Simulation summary

trimethylsilylated α-cristobalite SiO<sub>2</sub>(101) (2.4 OSiMe3/nm², 2.4 OH/nm²), N atom (in C4H12N2Sn, which has no bond to the surface; bonded to 2 C and Sn; one of 2 alike) of reacted Sn(NMe2)4 (split into C4H12N2Sn (with no bond to the surface), C2H6N (on Si) and C3H9N (with CH3 from the slab, with no bond to the surface)), coverage 0.61 per nm² by r²SCAN ΔSCF on r²SCAN+rVV10 geometries (remark: not checked against measurements; one of several forms of this termination; other products may be lower) => nitrogen 1s binding energy minus that of nitrogen bonded to 2 carbon atoms and one tin atom in gaseous Sn(NMe2)4 -1.50 eV, initial-state shift ΔE<sub>init</sub>(N 1s) relative to N bonded to 2 C and Sn in a free Sn(NMe2)4 molecule -0.84 eV, final-state (screening) part of the N 1s shift (relative to N bonded to 2 C and Sn in gaseous Sn(NMe2)4) -0.66 eV
(0001)-oriented β-Si<sub>3</sub>N<sub>4</sub> with surface concentrations of 6.0 × 10¹⁴ NH<sub>2</sub>/cm² and 6.0 × 10¹⁴ NH/cm², N atom (in ClH7HfN3Si; bonded to H, Si and Hf) of the adsorbed product of the step Hf-N-H* + SiH2Cl2 → Hf-N-SiH2Cl* + HCl (earlier: HfCl4 binds at N-H and loses Cl as HCl, then NH3 replaces the grafted group's Cl with NH2, releasing HCl (three times)), coverage 0.67 per nm² by r²SCAN ΔSCF on r²SCAN+rVV10 geometries (remark: not checked against measurements; the product may have lower forms) => E<sub>B</sub>(N 1s) − E<sub>B</sub>(N 1s of N bonded to 3 H in gas-phase NH<sub>3</sub>) -5.61 eV, N 1s BE shift, initial-state part (reference: N bonded to 3 H in gas-phase NH<sub>3</sub>) -2.46 eV, electronic relaxation part of the nitrogen 1s XPS shift, referenced to N attached to 3 H in NH<sub>3</sub> vapour -3.15 eV